## tetragonal SnTe2 in I41/amd, neutral tin vacancy (VSn), supercell of 24 atoms, under tin-rich conditions
LDA results
remark: doubtful: it includes the strain energy of another functional's geometry
defect formation energy: 1.6 eV

## phenacite-type Ge3N4, neutral germanium self-interstitial (Ge_i), supercell of 28 atoms, under germanium-rich conditions
LDA results
remark: doubtful
defect formation energy: 4.9 eV

## trigonal TaMoN2 in P3, neutral tantalum vacancy (VTa) (6-fold site), relative to the pure elements, supercell of 36 atoms
PET-OMAD-S (machine-learned potential) results
defect formation energy: 2.3 eV

## Laves phase CsBi2, neutral bismuth vacancy (VBi), supercell of 24 atoms, under cesium-rich conditions
SevenNet-l3i5 (machine-learned potential) results
defect formation energy: -0.1 eV

## CaZn2P2 in P-3m1, neutral Zn vacancy, 30-atom cell, from the pure elements
PBEsol results
defect formation energy: 2.3 eV

## monoclinic Mg5ZnO6 in C2/m, neutral oxygen vacancy (VO) (next to 6 Mg), relative to the pure elements, supercell of 24 atoms
PBEsol results
remark: doubtful: it includes the strain energy of another functional's geometry
defect formation energy: 6.7 eV

## InGaS3 in R3c, neutral S interstitial, 30-atom cell, from the pure elements
MACE-MPA-0 (machine-learned potential) results
defect formation energy: 1.0 eV

## monoclinic Na6Cl5Br in C2/m, neutral sodium vacancy (VNa) (next to 1 Br and 5 Cl), relative to the pure elements, supercell of 36 atoms
RPBE results
remark: doubtful: it includes the strain energy of another functional's geometry
defect formation energy: 4.5 eV

## tetragonal NaCuSe in P4/nmm, neutral selenium vacancy (VSe), relative to the pure elements, supercell of 24 atoms
r2SCAN results
remark: doubtful: it includes the strain energy of another functional's geometry
defect formation energy: 2.9 eV

## RhCoPtAl3 in P4mm, neutral Pt-on-Co antisite, 24-atom cell, from the pure elements
PET-OMat-S (machine-learned potential) results
defect formation energy: -0.6 eV

## tetragonal MoAs2 in I4/mmm, neutral arsenic vacancy (VAs), supercell of 27 atoms, under arsenic-rich conditions
PET-OMat-S (machine-learned potential) results
remark: doubtful: it includes the strain energy of another functional's geometry
defect formation energy: -2.0 eV

## Sn3GeO8 in Immm, neutral Sn vacancy (site 1 of 2), 24-atom cell, from the pure elements
PBEsol results
defect formation energy: 12.2 eV

## monoclinic BiSb3SeTe5 in Cm, neutral antimony vacancy (VSb) (site 3 of 3), relative to the pure elements, supercell of 30 atoms
vdW-DF-C09 results
remark: doubtful: it includes the strain energy of another functional's geometry
defect formation energy: 1.7 eV

## orthorhombic ordered TiSi0.5Ge0.5O4 in Immm, neutral oxygen vacancy (VO) (next to 1 Ge, 1 Si and 1 Ti), relative to the pure elements, supercell of 36 atoms
PBEsol results
defect formation energy: 4.4 eV

## alpha′-Ag3In in Pm-3m, neutral oxygen at an interstitial site (O_i), supercell of 32 atoms, under silver-rich conditions
LDA results
remark: doubtful: it includes the strain energy of another functional's geometry
defect formation energy: -1.3 eV

## monoclinic ordered Hf0.5Ti0.5O2 in P21/m, neutral hafnium vacancy (VHf), relative to the pure elements, supercell of 24 atoms
PBE+rVV10L results
remark: doubtful: it includes the strain energy of another functional's geometry
defect formation energy: 16.9 eV